Simulation summary

When the (112̄0) In₃GaP₂Sb₂ surface in R3m (t_film = 4.3 Å) is calculated with HSE06 hybrid DFT (remark: doubtful: it includes the strain energy of another functional's geometry), the surface energy is 0.40 J/m2. We ran DFT (PBEsol) on the (110) surface of USeTe in Pnma (5.5 Å film) and found that its surface energy is 0.65 J/m2. We ran r2SCAN meta-GGA on neutral Nᵢ in HfPt₇ in C2/m (simulation box of 32 atoms) and found that its density of states within about 0.4 eV of the Fermi level is 0.816 states/eV per atom. We ran DFT-LDA on the (001) Mg₂La₂Sb₂N surface in I4/mmm (t_film = 8.0 Å) (remark: doubtful: it includes the strain energy of another functional's geometry) and found that its surface energy is 0.52 J/m2. When the (010) surface of Na5InO4 in Pmmn (3.8 Å film) is calculated with HISS, the electron affinity is 2.10 eV. When SrRhCoSi₂ in I4̄m2 is calculated with PET-OMat-S (machine-learned potential), the bulk modulus is 76 GPa. We ran MGGAC on the (110) AgZn₄ surface in Immm (t_film = 9.2 Å) and found that its work function is 4.56 eV. We ran HSE06 hybrid DFT on neutral Bᵢ in Mn₂Rh₆B in Fm3̄m (simulation box of 36 atoms) and found that its density of states within about 0.4 eV of the Fermi level is 0.505 states/eV per atom and its spin polarisation near the Fermi level is 7.44 %. When the (001) CrGe₂ surface in Pnma (t_film = 4.1 Å) is calculated with DFT-LDA, the density of states within about 0.2 eV of the Fermi level is 0.609 states/eV per atom, the spin polarisation near the Fermi level is 29.41 % and the largest spin moment on one atom is 3.329 μB. We ran PET-MAD-S 1.6 (machine-learned potential) on the (100) Ba₂MgAsSb surface in Cmc2₁ (t_film = 7.1 Å) and found that its surface energy is 0.80 J/m2. When neutral V(H) in TbC₃O₆H₃ in R3m (simulation box of 26 atoms) is calculated with DFT (PBEsol), the density of states within about 0.4 eV of the Fermi level is 0.475 states/eV per atom, the spin polarisation near the Fermi level is -99.99 %, the net spin moment of the cell is 11 μB and the largest spin moment on one atom is 5.816 μB. We ran r2SCAN meta-GGA on the (010) surface of Pb4SnS3Se2 in Cm (8.4 Å film) and found that its ionization energy is 4.66 eV. When Hf(Sc) in ScCu₅Sn₂ in P4/mmm (1 out of 4) is calculated with SevenNet-l3i5 (machine-learned potential), the substitution energy is 0.65 eV. When Al(Cd) in MgCdHg₂Te₄ in R3m (1 out of 4) is calculated with MS1 (remark: doubtful: it includes the strain energy of another functional's geometry), the substitution energy is 0.51 eV. When Zr₂TaVNb₁₂ in Imm2 is calculated with DFT (PBEsol), the volume is 17.7 Å³/atom. When the (001) TaVSi surface in Pnma (t_film = 11.8 Å) is calculated with DFT-LDA, the work function is 4.35 eV. We ran HSE06 hybrid DFT on Ru(Si) in K2NiF4-type Ca₂SiO₄ (1 out of 5) and found that its substitution energy is 5.99 eV. We ran DFT (PBEsol) on a neutral Co vacancy (site 2 of 2) in Sc5Co2Au in Fmmm (32-atom cell, from the pure elements) and found that its defect formation energy is 1.29 eV. When neutral Pbᵢ in Pb₂HfTiO₆ in Cm (supercell size: 30 atoms, reference: pure elements) is calculated with MACE-MPA-0 (machine-learned potential) (remark: doubtful: the cell, or its vacuum, may be too small for this result), the defect formation energy is 5.86 eV. We ran DFT (PBEsol) on the (101) BaRuPF surface in P4/nmm (t_film = 11.2 Å) and found that its work function is 3.71 eV. We ran r2SCAN meta-GGA on neutral V(Mo) (site 4 of 4) in TaMo₇ in P4/mmm (32-atom simulation cell, Ta-rich chemical potentials) and found that its defect formation energy is 3.34 eV. When TiCoAs in Pnma is calculated with r²SCAN+rVV10, the density of states within about 0.4 eV of the Fermi level is 0.499 states/eV per atom. When neutral V(Se) in La₂PtSe in P6₃/mmc (simulation box of 32 atoms) is calculated with r2SCAN meta-GGA, the density of states within about 0.4 eV of the Fermi level is 0.692 states/eV per atom. We ran HSE06 hybrid DFT on the (010) NbTi₅C₆ surface in C2/m (t_film = 13.8 Å) (remark: doubtful: it includes the strain energy of another functional's geometry) and found that its surface energy is 3.95 J/m2.